Simulation summary

r²SCAN+rVV10 run on 3R-WS2 in R3m, No. 160 finished: ΔEf = -0.92 eV per atom [experiment: WS2 (P63/mmc): formation enthalpy -62 kcal/mol, or -0.896 eV/atom (298 K)]
r2SCAN run on BaSi0.375Ge0.625O3 in P2_12_12_1, No. 19, substitutionally disordered alloy finished: ΔEf = -2.76 eV per atom
r²SCAN+rVV10 run on AgIn(Te0.9S0.1)2 in I-42d, No. 122, substitutionally disordered alloy finished: ΔEf = -0.34 eV per atom
r2SCAN run on LaCu0.875Ga0.125O3 in R-3c, No. 167, substitutionally disordered alloy finished: ΔEf = -2.35 eV per atom
r²SCAN+rVV10 run on cubic InAs in F-43m, No. 216 finished: ΔEf = -0.36 eV per atom [experiment: formation enthalpy -58.6 kJ/mol (298 K)]
r2SCAN run on CdZnSi2P4 in I-4 finished: ΔEf = -0.33 eV per atom
r2SCAN run on monoclinic Zr5ScN4 in C2/m, No. 12 finished: ΔEf = -1.60 eV per atom
r²SCAN+rVV10 run on TlBiHg2Br8 in P-1 finished: ΔEf = -0.66 eV per atom
r²SCAN+rVV10 run on SrMg2SbAs in P-3m1, No. 164, substitutionally disordered alloy finished: ΔEf = -1.03 eV per atom
r2SCAN run on Sc0.5Mg0.5Pd3 in Pm-3m, No. 221, substitutionally disordered alloy finished: ΔEf = -0.67 eV per atom
r²SCAN+rVV10 run on tetragonal SnBeAg2Te4 in I-42m, No. 121 finished: ΔEf = -0.18 eV per atom
r²SCAN+U run on Ni0.625Mg0.375O in Fm-3m, No. 225, substitutionally disordered alloy finished: ΔEf = -1.92 eV per atom
r²SCAN+rVV10 run on 3R-NbS2 in R3m finished: ΔEf = -1.22 eV per atom [experiment: NbS2 (phase not stated): formation enthalpy -356 kJ/mol (298.15 K)]
r2SCAN run on AgAl(S0.104Se0.896)2 in I-42d, No. 122, substitutionally disordered alloy finished: ΔEf = -0.76 eV per atom
r²SCAN+rVV10 run on monoclinic TaMnS4 in P2/m, No. 10 finished: ΔEf = -0.98 eV per atom
r²SCAN+rVV10 run on CdZnTe (Cd content 74.3%) in F-43m, No. 216, substitutionally disordered alloy finished: ΔEf = -0.51 eV per atom
r²SCAN+rVV10 run on monoclinic ThTl4Se4 in C2/m, No. 12 finished: ΔEf = -1.00 eV per atom
r2SCAN run on CuW0.5Mo0.5O4 in P-1, No. 2, substitutionally disordered alloy finished: ΔEf = -1.72 eV per atom
r²SCAN+rVV10 run on tetragonal SnPbTe2 in P4/mmm, No. 123 finished: ΔEf = -0.38 eV per atom
r²SCAN+rVV10 run on LaSbP (P content 51.1%) in Fm-3m, No. 225, substitutionally disordered alloy finished: ΔEf = -1.63 eV per atom
r²SCAN+rVV10 run on rhombohedral SnGe6Te8 in R-3, No. 148 finished: ΔEf = -0.01 eV per atom
r²SCAN+U+rVV10 run on monoclinic Ge2VI6 in C2/m, No. 12 finished: ΔEf = -0.46 eV per atom
r2SCAN run on Pt0.5Pd0.5S in P42/m, random alloy finished: ΔEf = -0.49 eV per atom
r2SCAN run on Ag0.254Pt0.746 in Fm-3m, random alloy finished: ΔEf = 0.01 eV per atom
r2SCAN run on Cu2GeSe2.267S0.733 in Imm2, No. 44, substitutionally disordered alloy finished: ΔEf = -0.32 eV per atom
r2SCAN run on Bi4Ru2O11 in P-1 finished: ΔEf = -1.23 eV per atom
r2SCAN run on Pb0.5Ti0.5O2 in P4_2/mnm, No. 136, substitutionally disordered alloy finished: ΔEf = -2.09 eV per atom
r²SCAN+U run on orthorhombic VBaOF4 in Fdd2, No. 43 finished: ΔEf = -3.49 eV per atom
r²SCAN+U run on Ni0.625Zn0.375WO4 in P2/c, random alloy finished: ΔEf = -2.00 eV per atom
r2SCAN run on Sc2BiSe in R-3m finished: ΔEf = -1.29 eV per atom
r²SCAN+rVV10 run on monoclinic AuSe2Br in Cm, No. 8 finished: ΔEf = -0.12 eV per atom
r²SCAN+U run on Ba2MnReO6 in Fm-3m finished: ΔEf = -2.60 eV per atom